formula & space group & experiment & method & calculated E$_{gap}$ [eV] \\
\hline
GeS$_4$Sr$_3$ & Cm & - & HSE & 2.7 \\
Li2SnO3 & C2/c & - & an optimally tuned hybrid with spin-orbit coupling & 5.7 \\
Au$_4$Pt$_3$Sn$_7$ & R$\bar{3}$m & - & r²SCAN+rVV10 & 0.0 \\
BaCrS$_2$ & P4/nmm & - & r²SCAN & 0.0 \\
Ag$_2$KS$_4$Sb & I$\bar{4}$2m & - & HSE & 1.3 \\
BiIS & P4/mmm & BiIS (Pnma): optical gap 1.64 eV (optical absorption) & HSE & 0.5 \\
Cs$_2$InNbS$_4$ & I$\bar{4}$2m & - & HSE & 2.2 \\
K$_3$S$_2$Te$_2$V & Fmm2 & - & HSE & 1.6 \\